First-principles data

monoclinic hafnium oxide in No. 14, (Lu_Hf–Lu_Hf) defect complex, charge -1, spin 1/2, about C1 symmetry, nucleus: O with 2 Hf at 2.00 to 2.09 Å and 1 Lu at 2.16 Å, 2.81 Å from the atom with the most spin / HSE06 (remark: this charge is never the stable one) / isotropic ¹⁷O hyperfine constant A_iso: -5.38 MHz / anisotropic ¹⁷O hyperfine coupling constant b (A∥ = a + 2b): -4.75 MHz / ¹⁷O quadrupolar coupling constant CQ: 1.03 MHz / ηQ: 0.19 / net unpaired spin inside the atomic Voronoi polyhedron: 0.026 electrons / spin-up minus spin-down s occupation in the atom's PAW sphere: 0.001 electrons
m-zirconia, (Hᵢ–Si_Zr) defect complex, charge 0, spin 1/2, about C1 symmetry, nucleus: O with 3 Zr at 2.10 to 2.20 Å, 2.63 Å from the atom with the most spin / HSE06 (remark: this charge is never the stable one) / isotropic ¹⁷O hyperfine constant A_iso: -21.2 MHz / anisotropic ¹⁷O hyperfine coupling constant b (A∥ = a + 2b): -4.21 MHz / ¹⁷O quadrupolar coupling constant CQ: 0.92 MHz / ηQ: 0.69 / net unpaired spin inside the atomic Voronoi polyhedron: 0.035 electrons / spin-up minus spin-down s occupation in the atom's PAW sphere: 0.002 electrons
sapphire (alumina), (Ga_Al–Ga_Al) defect complex, charge -1, spin 1/2, about C1 symmetry, nucleus: O with 2 Al at 1.79 to 1.86 Å and 2 Ga at 1.99 to 2.00 Å, 2.0 Å from the atom with the most spin / PBEsol on HSE06 geometries (remark: this charge is never the stable one) / isotropic ¹⁷O hyperfine constant A_iso: -170 MHz / anisotropic ¹⁷O hyperfine coupling constant b (A∥ = a + 2b): -14.1 MHz / net unpaired spin inside the atomic Voronoi polyhedron: 0.102 electrons